DFT results

## reaction Rh(acac)(cod)* + O* → Rh(CH3C(O)CHC(CH2)O)(cod)* + OH* on Rh(111) precovered with 5.1 O per nm², 1.57 nm² cell, acac: acetylacetonate, cod: 1,5-cyclooctadiene
r2SCAN+rVV10//rev-vdW-DF2 results
remark: the same calculation in rev-vdW-DF2 missed its lab check on clean surfaces' barriers; the slab's lower magnetic state isn't used
activation energy E_a (reference: reactants adsorbed separately): 0.75 eV

## reaction Ti(CH3CH(CH3)O)4* + H* → Ti(CH3CH(CH3)O)3* + CH3CH(CH3)OH* on Si-terminated C54-TiSi2(111) precovered with 13.2 H per nm², slab cell with a surface area of 1.82 nm²
rev-vdW-DF2 results
remark: this method missed its lab check on clean surfaces' barriers; the surface itself rearranges; the layer rearranges into a lower form than its reference; the layer has a lower arrangement that the search missed; the layer rearranges into a higher form than its reference, and a lower one may exist; the search may have missed a lower arrangement of the layer; may include a further rebuilding of the surface; the barrier may be too low, as DFT didn't follow the whole path
activation energy E_a (reference: reactants adsorbed separately): 1.72 eV

## surface step CpIr(cod)* + O* → CpIr(cyclo[CCH2CH2CHCHCH2CH2CH])* + OH* on the Ir(211) surface, cod: 1,5-cyclooctadiene
r2SCAN+rVV10//rev-vdW-DF2 results
remark: the same calculation in rev-vdW-DF2 missed its lab check; an adsorbate's ring lies on the surface, and has nearly left its metal; the barrier may be far too high, as the path may not begin at the reactant's lowest pose
activation energy E_a (reference: reactants adsorbed separately): 2.61 eV

## elementary step *MoF6 + *Si(CH3)3 → *MoF5 + *SiF(CH3)3 on the Mo(110) surface
optB88-vdW//rev-vdW-DF2 results
remark: the same calculation in rev-vdW-DF2 missed its lab check; an adsorbed state has a lower form, perhaps behind a barrier; a lower minimum lies just before the saddle; only an estimate, as no saddle converged; further bonds break past the saddle
activation energy E_a (reference: reactants adsorbed separately): 0.11 eV